PET-OMat-S (machine-learned potential) gives WTiAl10 (P312) a bulk modulus of 106 GPa.

DFT-PBE predicts that monoclinic In₂GeSiO₇ (Cm, monoclinic) ((010) plane strained biaxially by +2.4%) has a lattice constant a of 6.882 Å, a lattice constant b of 8.632 Å, a lattice constant c of 5.006 Å, a density of 5.060 g/cm³, a mean distance to the nearest neighbour of 1.782 Å and a shortest distance from O to its first shell of neighbours of 1.634 Å.

rev-vdW-DF2 gives TiPtS2Se2 (C2/m) an energy of formation of -0.80 eV/atom.

LAK gives orthorhombic MoW₄V₃Zr₂ (Cmm2, orthorhombic) (ε_[010] = +2%, uniaxial) a density of states within about 0.2 eV of the Fermi level of 0.886 states/eV per atom.